First-principles data

Formula	Symmetry	Case	Theory	Remark	Result
bixbyite In₂O₃	-	S_O, charge 0, C1 symmetry, local vibrational mode: the only one, mainly a stretch of In-S, in a phonon gap	r2SCAN	may lie within the host's longitudinal optical band	fractional contribution of the defect's sulfur atom to the kinetic energy of the mode 0.25; fraction of the mode's kinetic energy on one In atom 2.49 Å from the defect S atom 0.16; fraction of the mode's kinetic energy on one In atom 2.35 Å from the defect S atom 0.05; tilt of the defect S atom's oscillation direction away from ⟨111⟩ 7 deg
4H-SiC	#186	P_Si-Oᵢ complex, 4H polytype, charge -1, Cs symmetry, local vibrational mode: the 2nd highest of 5, mostly of atoms other than the defect's O and P, in a phonon gap	r2SCAN	-	modal KE fraction (nearby C, 3rd highest value of 3) 0.05; fractional contribution to the mode kinetic energy from a C neighbour 1.89 Å away from the P of the defect 0.04; fraction of the mode's kinetic energy on a Si atom 1.80 Å from the defect's O atom (smaller fraction of 2 such atoms) 0.03; fractional contribution of the defect's phosphorus atom to the kinetic energy of the mode 0.02
wurtzite GaN	-	B_Ga-Li_Ga complex, charge -1, C1 symmetry, local vibrational mode: the 7th highest of 9, in a phonon gap	r2SCAN	-	fractional contribution of the defect's lithium atom to the kinetic energy of the mode 0.26; fraction of the mode's kinetic energy on one N atom 1.97 Å from the defect Li atom 0.21; fraction of the mode's kinetic energy on one N atom 1.96 Å from the defect Li atom 0.16; squared amplitude of the normalized mass-weighted eigenvector on a Ga atom close to the defect 0.07; tilt of the defect Li atom's oscillation direction away from the c-axis 80 deg
cubic Y₂O₃	#206	Hf_Y-Oᵢ complex, charge +1, C1 symmetry, local vibrational mode: the only one, mainly a stretch of O-O	r2SCAN	-	fraction of the mode's kinetic energy on one O atom 1.48 Å from the defect O atom 0.52; fractional contribution of the defect's oxygen atom to the kinetic energy of the mode 0.47; tilt of the defect O atom's oscillation direction away from ⟨110⟩ 5 deg
zinc-blende InP	F-43m	C on P's site next to P on In's site, charge -1, C3v symmetry, local vibrational mode: the 5th highest of 6, in a phonon gap	r2SCAN	-	fractional contribution of the defect's phosphorus atom to the kinetic energy of the mode 0.31; fraction of the mode's kinetic energy on one P atom 2.69 Å from the defect P (largest among 3 such atoms) 0.10; fractional contribution of the defect's carbon atom to the kinetic energy of the mode 0.09; E_kin(atom)/E_kin(mode) for P at 2.69 Å from the defect P (rank 2 of 3 such atoms, largest share first) 0.09; fraction of the mode's kinetic energy on one P atom 2.69 Å from the defect P (3rd largest among 3 such atoms) 0.09; highest single-atom kinetic energy fraction of the mode among 3 In neighbors at 2.34 Å from the defect C atom 0.04
rhombohedral perovskite LaAlO₃	-	N_O-Va_Al complex, charge +1, C1 symmetry, local vibrational mode: the highest of 2, mainly a stretch of O-N	r2SCAN	-	fractional contribution of the defect's nitrogen atom to the kinetic energy of the mode 0.56; fraction of the mode's kinetic energy on one O atom 1.34 Å from the defect N atom 0.34; fraction of the mode's kinetic energy on one O atom 1.38 Å from the defect N atom 0.10; tilt of the defect N atom's oscillation direction away from the c-axis 32 deg
wurtzite ZnO	-	Si_Zn-Va_Zn complex, charge 0, C1 symmetry, local vibrational mode: the 5th highest of 5 found about its light atoms, mostly of atoms other than the defect's Si, in a phonon gap	r2SCAN	further local modes may be missing	fraction of the mode's kinetic energy on one O atom 1.62 Å from the defect Si atom 0.26; fractional contribution to the mode's kinetic energy from the larger contributor of 2 oxygen atoms 1.67 Å from the defect's silicon 0.22; KE(O)/KE(mode) for O at 1.67 Å from defect Si (lower ratio of 2 such atoms) 0.17; fractional contribution of the defect's silicon atom to the kinetic energy of the mode 0.07; fractional contribution of a nearby zinc atom to the kinetic energy of the mode (greater of 2 such contributions) 0.07; modal KE fraction (nearby Zn, lower value of 2) 0.07